[SOGGA] Pt2NiAgAl6 (P3m1, no. 156), (11-20) facet, 6.3 Å thick film: calculated band gap = 0.00 eV
[r²SCAN+rVV10] Pb3SSe2 (P21/m, no. 11), (010) facet, 8.5 Å thick film: ionization potential = 4.83 eV
[PBEsol] SrCoO6At (P312, no. 149): frequency of the lowest Γ-point optical mode (negative values denote imaginary frequencies) = 119.8 cm-1
[HSE06] monoclinic BaCO3, neutral O vacancy (V_O) (site 1 of 2), calculated in a cell of 40 atoms: calculated maximum gap around the Fermi energy = 4.407 eV, calculated energy gap between occupied and unoccupied states = 4.407 eV
[r2SCAN] CsAcS2 (R-3m, no. 166), S-site P (P_S), 1 in every 14 substituted: net spin magnetisation per cell = 1 μ_B
[HSE06] TaIrNiZn (I-4m2, no. 119), Ir-site Pt (Pt_Ir), 1 in every 8 substituted: D(E) averaged from about 0.4 eV below to about 0.4 eV above E_F = 0.435 states/eV per atom
[r2SCAN] Cu4Zr2Te5S (Cm, no. 8) (remark: doubtful: the gap is so narrow that the bands may be inverted): CBM effective mass = 1.16 m0
[AM05] Sn6Te3Se2 (C2/m, no. 12): D(E) averaged from about 0.4 eV below to about 0.4 eV above E_F = 0.374 states/eV per atom